MACE-MPA-0 (machine-learned potential) run on orthorhombic Cu4GeSe4SiTe4Zn2 (Amm2, no. 38) finished: shear modulus (Hill average) = 19.95 GPa, Young's modulus (Hill average) = 52.91 GPa, Poisson's ratio (Hill average) = 0.326, longitudinal speed of sound in a polycrystal = 3.770 km/s, transverse speed of sound in a polycrystal = 1.915 km/s, elastic Debye temperature = 218.4 K
MACE-MPA-0 (machine-learned potential) run on Ti9Hg3CN2 (P-3m1) finished: shear modulus (Hill average) = 67.05 GPa, Young's modulus (Hill average) = 169.9 GPa, elastic constant C11 = 212.5 GPa, elastic constant C12 = 77.05 GPa, elastic constant C13 = 74.73 GPa, elastic constant C33 = 217.1 GPa
r²SCAN run on cubic TiPtPb intermetallic (F-43m, no. 216), on the lattice of HfPtPb finished: shear modulus (Hill average) = 40.73 GPa, Young's modulus (Hill average) = 107.5 GPa, elastic constant C11 = 146.7 GPa, elastic constant C12 = 75.14 GPa, elastic constant C44 = 44.42 GPa, Poisson's ratio (Hill average) = 0.319
PET-OMat-S (machine-learned potential) run on monoclinic Ba4PtPd intermetallic (C2/m, no. 12) finished: shear modulus (Hill average) = 6.99 GPa, Young's modulus (Hill average) = 17.51 GPa, Poisson's ratio (Hill average) = 0.253, longitudinal speed of sound in a polycrystal = 2.055 km/s, transverse speed of sound in a polycrystal = 1.183 km/s, elastic Debye temperature = 108.3 K
r²SCAN+rVV10 run on rhombohedral CoCl3 (cobalt(III) chloride) (R-3, no. 148) finished: shear modulus (Hill average) = 18.12 GPa, Young's modulus (Hill average) = 45.54 GPa, elastic constant C11 = 104.6 GPa, elastic constant C12 = 26.96 GPa, elastic constant C13 = 8.27 GPa
PET-OMat-S (machine-learned potential) run on U2Ru2Ga (P4/mbm) finished: shear modulus (Hill average) = 36.07 GPa, Young's modulus (Hill average) = 100.2 GPa, elastic constant C11 = 190.2 GPa, elastic constant C12 = 124.7 GPa, elastic constant C13 = 136.7 GPa, elastic constant C33 = 173.6 GPa
MACE-MPA-0+D3(BJ) (machine-learned potential) run on rhombohedral Au2Br6Te (R-3, no. 148) finished: shear modulus (Hill average) = 3.31 GPa, Young's modulus (Hill average) = 9.25 GPa, elastic constant C11 = 26.41 GPa, elastic constant C12 = 24.18 GPa, elastic constant C13 = 6.61 GPa, elastic constant C33 = 17.99 GPa
SevenNet-0 (machine-learned potential) run on monoclinic C5OTi6 (C2/m, no. 12) finished: shear modulus (Hill average) = 154.3 GPa, Young's modulus (Hill average) = 385.7 GPa, Poisson's ratio (Hill average) = 0.250, longitudinal speed of sound in a polycrystal = 9.639 km/s, transverse speed of sound in a polycrystal = 5.564 km/s, elastic Debye temperature = 851.1 K
PET-OMat-S (machine-learned potential) run on Cd2Hg3ZnS6 (P3m1) finished: shear modulus (Hill average) = 17.73 GPa, Young's modulus (Hill average) = 47.87 GPa, elastic constant C11 = 74.90 GPa, elastic constant C12 = 42.39 GPa, elastic constant C13 = 38.18 GPa, elastic constant C33 = 92.38 GPa
EAM (force field) run on Pt2Co3 (P-3m1) finished: shear modulus (Hill average) = 32.91 GPa, Young's modulus (Hill average) = 93.96 GPa, elastic constant C11 = 276.4 GPa, elastic constant C12 = 217.8 GPa, elastic constant C13 = 164.7 GPa, elastic constant C33 = 297.6 GPa
CHGNet 0.3.0 (machine-learned potential) run on BaHfTa2O8 (P-3m1) finished: shear modulus (Hill average) = 9.20 GPa, Young's modulus (Hill average) = 25.94 GPa, elastic constant C11 = 76.97 GPa, elastic constant C12 = 58.28 GPa, elastic constant C13 = 26.84 GPa, elastic constant C33 = 66.07 GPa
PBEsol run on orthorhombic HgPb2SSe2 (Cmc2_1, no. 36) finished: shear modulus (Hill average) = 18.23 GPa, Young's modulus (Hill average) = 46.97 GPa, Poisson's ratio (Hill average) = 0.289, longitudinal speed of sound in a polycrystal = 2.732 km/s, transverse speed of sound in a polycrystal = 1.489 km/s
PET-OMat-S (machine-learned potential) run on orthorhombic molybdenum platinum germanide (MoPtGe) (Pnma, no. 62) finished: shear modulus (Hill average) = 47.16 GPa, Young's modulus (Hill average) = 131.1 GPa, Poisson's ratio (Hill average) = 0.390, longitudinal speed of sound in a polycrystal = 4.492 km/s, transverse speed of sound in a polycrystal = 1.907 km/s, elastic Debye temperature = 257.3 K
EAM (force field) run on Ti4Cu3 (I4/mmm) finished: shear modulus (Hill average) = 34.76 GPa, Young's modulus (Hill average) = 94.18 GPa, elastic constant C11 = 116.5 GPa, elastic constant C12 = 102.3 GPa, elastic constant C13 = 100.4 GPa, elastic constant C33 = 134.9 GPa
SevenNet-0 (machine-learned potential) run on monoclinic Rh4Ni3 intermetallic (Cm, no. 8) finished: shear modulus (Hill average) = 65.08 GPa, Young's modulus (Hill average) = 179.7 GPa, Poisson's ratio (Hill average) = 0.380, longitudinal speed of sound in a polycrystal = 5.607 km/s, transverse speed of sound in a polycrystal = 2.464 km/s, elastic Debye temperature = 352.2 K
PET-MAD-S 1.6 (machine-learned potential) run on trigonal magnesium copper zinc phosphide (Mg3Cu2Zn2P4) (P-3m1, no. 164) finished: shear modulus (Hill average) = 29.24 GPa, Young's modulus (Hill average) = 78.72 GPa, elastic constant C11 = 174.0 GPa, elastic constant C12 = 86.88 GPa, elastic constant C13 = 37.58 GPa, elastic constant C33 = 123.8 GPa
PBEsol run on tetragonal rubidium indium hafnium oxide (RbInHf2O6) (P4/mmm, no. 123) finished: shear modulus (Hill average) = 77.20 GPa, Young's modulus (Hill average) = 196.9 GPa, elastic constant C11 = 275.9 GPa, elastic constant C12 = 94.30 GPa, elastic constant C13 = 48.32 GPa
r²SCAN run on cubic barium niobium iridium oxide (Ba2NbIrO6) (Fm-3m, no. 225) finished: shear modulus (Hill average) = 91.54 GPa, Young's modulus (Hill average) = 236.0 GPa, elastic constant C11 = 349.1 GPa, elastic constant C12 = 105.2 GPa, elastic constant C44 = 75.44 GPa
SevenNet-l3i5 (machine-learned potential) run on tetragonal WPd4 intermetallic (I4/m, no. 87) finished: shear modulus (Hill average) = 54.92 GPa, Young's modulus (Hill average) = 151.0 GPa, elastic constant C11 = 273.5 GPa, elastic constant C12 = 160.6 GPa, elastic constant C13 = 176.1 GPa, elastic constant C33 = 235.1 GPa
PET-OMAD-S (machine-learned potential) run on Hf3Zr2NbN6 (P3m1) finished: shear modulus (Hill average) = 145.0 GPa, Young's modulus (Hill average) = 364.2 GPa, elastic constant C11 = 451.3 GPa, elastic constant C12 = 155.8 GPa, elastic constant C13 = 139.2 GPa, elastic constant C33 = 465.3 GPa
SevenNet-0 (machine-learned potential) run on trigonal Ni2AgCu2In intermetallic (P3m1, no. 156) finished: shear modulus (Hill average) = 20.31 GPa, Young's modulus (Hill average) = 57.90 GPa, elastic constant C11 = 181.2 GPa, elastic constant C12 = 115.8 GPa, elastic constant C13 = 93.33 GPa, elastic constant C33 = 194.9 GPa
PET-OMat-S (machine-learned potential) run on orthorhombic FeCo2PtNi4 intermetallic (Pmmm, no. 47) finished: shear modulus (Hill average) = 90.55 GPa, Young's modulus (Hill average) = 234.4 GPa, Poisson's ratio (Hill average) = 0.294, longitudinal speed of sound in a polycrystal = 5.359 km/s, transverse speed of sound in a polycrystal = 2.895 km/s, elastic Debye temperature = 425.0 K
GFN1-xTB (tight binding) run on tetragonal As2Ga3P (I-4m2, no. 119), on the lattice of In3PAs2 finished: shear modulus (Hill average) = 24.12 GPa, Young's modulus (Hill average) = 55.62 GPa, elastic constant C11 = 61.07 GPa, elastic constant C12 = 6.47 GPa, elastic constant C13 = 12.68 GPa, elastic constant C33 = 54.69 GPa
PET-OMAD-S (machine-learned potential) run on orthorhombic Al4SSeSi2 (Aem2, no. 39) finished: shear modulus (Hill average) = 29.78 GPa, Young's modulus (Hill average) = 76.96 GPa, highest zone-centre vibration of the computed cell = 472.5 cm⁻¹, energy relative to the I-4 order = 28.97 meV/atom, Poisson's ratio (Hill average) = 0.292, longitudinal speed of sound in a polycrystal = 6.314 km/s
MACE-MPA-0 (machine-learned potential) run on Ta6W5Mo (Immm) finished: shear modulus (Hill average) = 91.76 GPa, Young's modulus (Hill average) = 249.1 GPa, Poisson's ratio (Hill average) = 0.357, longitudinal speed of sound in a polycrystal = 4.924 km/s, transverse speed of sound in a polycrystal = 2.320 km/s, elastic Debye temperature = 302.0 K
PET-OMat-S (machine-learned potential) run on CdSn2HgSe4 (P2/m) finished: shear modulus (Hill average) = 14.14 GPa, Young's modulus (Hill average) = 38.84 GPa, Poisson's ratio (Hill average) = 0.373, longitudinal speed of sound in a polycrystal = 3.173 km/s, transverse speed of sound in a polycrystal = 1.429 km/s, elastic Debye temperature = 162.0 K
PET-OMAD-S (machine-learned potential) run on trigonal Br6PbSbTl (P312, no. 149) finished: shear modulus (Hill average) = 3.67 GPa, Young's modulus (Hill average) = 10.14 GPa, elastic constant C11 = 23.31 GPa, elastic constant C12 = 16.60 GPa, elastic constant C13 = 11.16 GPa, elastic constant C33 = 13.51 GPa
PET-MAD-S 1.6 (machine-learned potential) run on cubic SrB6 (strontium hexaboride) (Pm-3m, no. 221) finished: shear modulus (Hill average) = 106.3 GPa, Young's modulus (Hill average) = 251.5 GPa, elastic constant C11 = 354.5 GPa, elastic constant C12 = 20.81 GPa, elastic constant C44 = 77.99 GPa, Poisson's ratio (Hill average) = 0.183
PET-OMat-S (machine-learned potential) run on trigonal CoPt intermetallic (P-3m1, no. 164) finished: shear modulus (Hill average) = 77.12 GPa, Young's modulus (Hill average) = 206.4 GPa, elastic constant C11 = 371.2 GPa, elastic constant C12 = 157.0 GPa, elastic constant C13 = 134.1 GPa, elastic constant C33 = 324.2 GPa [expt.: CoPt (phase not stated): Young's modulus 196.13 GPa (tempered after quenching, partly ordered)]
SevenNet-0 (machine-learned potential) run on orthorhombic FeIr3Ni2 intermetallic (Cmmm, no. 65), on the lattice of FeCo3Ni2 finished: shear modulus (Hill average) = 124.4 GPa, Young's modulus (Hill average) = 346.9 GPa, Poisson's ratio (Hill average) = 0.395, longitudinal speed of sound in a polycrystal = 6.126 km/s, transverse speed of sound in a polycrystal = 2.557 km/s, elastic Debye temperature = 388.3 K
PET-OMAD-S (machine-learned potential) run on cubic Pd3Cd intermetallic (Pm-3m, no. 221) finished: shear modulus (Hill average) = 37.63 GPa, Young's modulus (Hill average) = 104.6 GPa, elastic constant C11 = 175.5 GPa, elastic constant C12 = 148.4 GPa, elastic constant C44 = 72.41 GPa, Poisson's ratio (Hill average) = 0.389
PET-OMat-S (machine-learned potential) run on TiFe4In (F-43m) finished: shear modulus (Hill average) = 77.75 GPa, Young's modulus (Hill average) = 186.2 GPa, elastic constant C11 = 189.1 GPa, elastic constant C12 = 59.17 GPa, elastic constant C44 = 87.68 GPa, Poisson's ratio (Hill average) = 0.197